First-principles data

- Ga-doped polar orthorhombic Hf₀.₅Zr₀.₅O₂ (Pca2₁) with Ga on 6.25% of cation sites and charge-compensating vacancies on 1.56% of O sites, (111) film at +1% biaxial strain, one quasi-random Hf15Zr15Ga2O63 cell, single domain, axis 1 the long one and 3 along the polarization as counted from fluorite: r2SCAN+rVV10 piezoelectric tensor component e33 at fixed internal coordinates 0.57 C/m², internal-strain term of e33 -1.79 C/m², clamped-ion C33 433 GPa
- the gas-phase reaction BH2(NHMe) → BH + MeNH2: transition-state theory on r2SCAN-D4//PBE0-D3(BJ) (remark: not checked against measurements; the saddle lies below the separated products; the program warned about an electronic state) common logarithm of the unimolecular rate coefficient in the high-pressure limit (s⁻¹), 200 °C -40.7, common logarithm of the unimolecular rate coefficient in the high-pressure limit (s⁻¹), 300 °C -30.5, common logarithm of the unimolecular rate coefficient in the high-pressure limit (s⁻¹), 400 °C -23.4
- reaction TaCl₄Br(g) + e⁻ → TaCl₄⁺(g) + Br⁻(g) + e⁻: r2SCAN-D4//ωB97X-D3(BJ) (remark: not checked against measurements) reaction threshold energy from thermochemistry at 0 K 6.80 eV
- IrIn₂ (Fddd), r2SCAN structure, axes a < b < c: LAK + Boltzmann transport with a constant relaxation time (remark: the same calculation in r2SCAN missed its lab check on Hall coefficients for a constant mean free path) ordinary low-field Hall coefficient R_H for B ∥ a at 295 K (negative for electrons) -1.39 ×10⁻¹⁰ m³/C, initial slope dρ_H/dB of the ordinary Hall resistivity for B ∥ b at 295 K (negative if electron-like) 3.55 ×10⁻¹⁰ m³/C, initial slope dρ_H/dB of the ordinary Hall resistivity at 295 K for B ∥ c (negative if electron-like) 1.35 ×10⁻¹⁰ m³/C, ordinary Hall coefficient R_0 in the weak-field limit at 295 K, averaged over directions (negative for electron-like carriers) 1.17 ×10⁻¹⁰ m³/C
- gas-phase dissociative ionization e⁻ + InMeF(dmp) → InMe(dmp)⁺ + F + 2 e⁻, dmp: 3-dimethylaminopropyl: PBE0-D3(BJ)//ωB97X-D3(BJ) (remark: not checked against measurements) reaction threshold energy from thermochemistry at 0 K 10.17 eV
- gaseous SiHBr2I, name: dibromoiodosilane: CCSD(T)//ωB97X-D3(BJ) (remark: not checked against measurements) EA (adiabatic) 1.13 eV, vertical detachment energy of the anion 2.59 eV
- neutral O atom interacting with a neutral Tl atom in vacuum, lowest electronic state found, relative to the separate atoms: scalar-relativistic Hartree-Fock (remark: not checked against measurements; lacks spin-orbit coupling, which matters here) two-body interaction energy at 1.4 Å separation 10.14 eV, two-body interaction energy at 1.5 Å separation 5.512 eV, two-body interaction energy at 1.6 Å separation 2.711 eV, two-body interaction energy at 1.8 Å separation -0.010 eV
- N-covered Al(110) at a coverage of 4.4 N atoms/nm², starting from the clean surface, reaction NH3(g) → N(surface) + 3/2 H2(g), 0.90 nm² cell: RPBE//r2SCAN+rVV10 (remark: r2SCAN+rVV10 missed its lab check; a rebuilt layer, which a real surface needn't reach) mean ΔE_rxn from zero up to this coverage -0.24 eV
- surface decomposition of TiI₂* to TiI* + I* on the Si termination of TiSi₂(111) in the C54 phase: r2SCAN+rVV10//rev-vdW-DF2 (remark: the same calculation in rev-vdW-DF2 missed its lab check) intrinsic activation energy of the surface step, from the adsorbed reactant 0.26 eV
- N-covered Ru(0001) at a coverage of 4.0 N atoms/nm², starting from the clean surface, reaction 1/2 N2(g) → N(surface), 0.76 nm² cell: RPBE//r2SCAN+rVV10 (remark: r2SCAN+rVV10 missed its lab check) mean ΔE_rxn from zero up to this coverage -0.63 eV, mean ΔE_rxn from 1.3 nm⁻² up to this coverage -0.55 eV
- gas-phase dissociative electron attachment e⁻ + SiMeI2 → SiMeI + I⁻: CCSD(T)//ωB97X-D3(BJ) (remark: not checked against measurements) reaction threshold energy from thermochemistry at 0 K -1.10 eV
- low-density a-InGaZnO₄ model with ρ = 4.75 g·cm⁻³, Ga atom (bonded to 5 O; 3.07 Å from the defect) at an O vacancy holding one H (charge +1; as H on metal; the missing O was bonded to 2 In and 1 Zn; nearest metals In at 1.7 Å, In at 2.4 Å, Ga at 3.1 Å, Zn at 3.3 Å and In at 3.6 Å): r2SCAN meta-GGA (remark: not checked against measurements; a learned potential made the glass; without the cell's charged background, about 0.2 eV higher per unit of positive charge; with the core hole its sign may differ) initial-state contribution to the Ga 1s binding energy shift from the average over Ga atoms in the defect-free film 0.20 eV, change in the atom's initial-state Ga 1s binding energy on introducing the defect 0.06 eV
- amorphous gallium zinc oxide with an atomic Ga:Zn ratio of 1:1, H atom (neighbours Zn at 1.65 Å (which has 3 O), Zn at 1.89 Å (4 O); nearest O at 2.54 and 2.69 Å) at interstitial H (charge -1; as H on metal; nearest metals Zn at 1.7 Å, Zn at 1.9 Å, Ga at 2.4 Å, Ga at 3.2 Å and Zn at 3.3 Å): HSE06 on r2SCAN geometries (remark: such values missed their lab check, which had only other elements; a learned potential made the glass; usually not the lowest form at this charge) ²H NMR quadrupolar coupling parameter C_Q 0.048 MHz, quadrupole asymmetry parameter η 0.47
- gaseous GaCl3(CO), name: carbonyltrichlorogallium: ωB97M-V without VV10//ωB97X-D3(BJ) (remark: not checked against measurements) electronic contribution to the mean static polarizability 12.2 Å^3
- gas-phase reaction RuF3 + H2 → RuHF2 + HF: transition-state theory on ωB97M(2)//PBE0-D3(BJ) (remark: not checked against measurements; oxidative addition wasn't searched) log10 of the reaction frequency per molecule (s⁻¹) in 100 Pa of co-reactant at 200 °C -1.1, log10 of the reaction frequency per molecule (s⁻¹) in 100 Pa of co-reactant at 300 °C -0.2, log10 of the reaction frequency per molecule (s⁻¹) in 100 Pa of co-reactant at 400 °C 0.4
- In₂O₃ in the amorphous state, H atom (neighbours In at 2.00 Å (which has 5 O), In at 2.03 Å (4 O); nearest O at 2.47 and 2.49 Å) at interstitial H (charge -1; as H on metal; nearest metals In at 2.0 Å, In at 2.0 Å, In at 2.6 Å, In at 2.8 Å and In at 3.4 Å): r2SCAN meta-GGA (remark: such values missed their lab check, which had only other elements; a learned potential made the glass; usually not the lowest form at this charge) ²H NMR quadrupolar coupling parameter C_Q 0.043 MHz, quadrupole asymmetry parameter η 0.14
- the gas-phase reaction HfCp2Cl2 + HOSiH2OSiH2OH → Hf(OSiH2OSiH2OH)Cp2Cl + HCl, second reactant: a molecular model of a pair of neighbouring silanols; surface modeled: silica: ωB97X-D3(BJ) newly formed Hf–O bond distance in product 1 1.97 Å, Mayer bond order of the new Hf-O bond in the first product 0.96, newly formed H–O bond distance in product 1 0.97 Å, Mayer bond order of the new H-O bond in the first product 0.90, Hf Hirshfeld charge (first product) 0.59 e, length of the newly formed H–Cl bond in the second product 1.28 Å
- Ga–As bond cleavage in GaCl₂(H₂O)-AsH₂ (a cluster model of GaAs) by HBr in aqueous solution, 3 further explicit waters, etchant at 1 mol/L, its parts already together, a path on which the metal first binds the new group: PBE0-D3(BJ)/SMD//B3LYP-D4 (remark: this method missed its lab check; includes the metal's uptake of water; the metal may hold too few waters) Gibbs free energy of association of the separated reactants into the reactant complex at 25 °C 3.6 kJ mol⁻¹, TS1 Gibbs energy minus the sum of the isolated reactant Gibbs energies (H transfer, T = 25 °C) 32.6 kJ mol⁻¹, Gibbs energy of the first intermediate relative to the separated reactants (with the bond whole and no new group other than water on the metal, 25 °C) 10.4 kJ/mol, G_rel(TS2) at 25 °C (Ga–Br bond making, isolated reactants = 0) 33.6 kJ mol⁻¹, Gibbs free energy of the second intermediate (bond intact, new non-water ligand on the metal) relative to the separated reactants at 25 °C 6.5 kJ mol⁻¹, Gibbs free energy of the product complex relative to the separated reactants at 25 °C -15.2 kJ mol⁻¹
- the gas-phase dissociation PCl2(OEt) → PCl(OEt) + Cl: CCSD(T)//ωB97X-D3(BJ) (remark: not checked against measurements) D_0 3.55 eV
- Si, vanadium at an interstitial site, charge +2, 3 unpaired electrons, no free-carrier scattering, 1e20 defects/cm³: r2SCAN + T-matrix and Boltzmann transport (remark: this method missed its lab check on dopants that give free carriers; leaves out scattering by the defect's spin or reorientation) relative lowering of the 300 K lattice thermal conductivity 41 %, additional thermal resistivity at 300 K 4.2 m K/kW
- CoSi2, (110) surface, fluorite structure, unreconstructed, terrace ending in a whole Si-Co-Si layer, vicinal to (111), third lowest-energy edge termination in PBEsol at midway chemical potentials, whose least coordinated atom is Co with 4 neighbours, with 1 fewer Si atom per period than the crystal and its terraces would have: LDA on rescaled PBEsol geometries (remark: not checked against measurements) surface energy per unit area (chemical potentials midway between the pure elements' limits) 2.98 J/m²
- organosilicate glass (SiCOH) with two methyl groups to three Si (modelled as Si27C18O45H54), reaction Si-O + HF → Si-F + H-O of one molecule with one Si-O bond, at one 1.64 Å bond picked for a low transition state, with the attacked Si bonded to 3 O and 1 C, and the leaving O to 2 Si at an angle of 127° to the bond, at the transition state: r2SCAN+rVV10 (remark: the glass is a bond-switching model) partial-Hessian imaginary frequency (remaining host atoms fixed) 320 1/cm, Si–O distance for the scissile bond (attacked to departing atom) 1.80 Å, Si–F distance (attacked atom to the molecule's F) 1.99 Å, separation between the incoming molecule's F and the transferred H 1.32 Å, separation between the departing oxygen and the hydrogen being transferred 1.08 Å
- fluorinated (110) surface of rutile SnO₂ bearing 4.7 terminal and 4.7 bridging F atoms per nm², following uptake of 6.2 HF molecules per nm², removal of one surface atom as H2O(g), 1.29 nm² cell: rev-vdW-DF2//r2SCAN+rVV10 (remark: not checked against measurements; a rebuilt layer, which a real surface needn't reach; an upper bound; sensitive to the slab's thickness) energy cost of removal at the easiest site found, with any ligands abstracted from the surface 1.47 eV
- gaseous pivalic acid (tBuCOOH), O atom (bonded to H and C), isolated molecule: r2SCAN+rVV10 bonded O–H distance 0.97 Å, bonded O–C distance 1.36 Å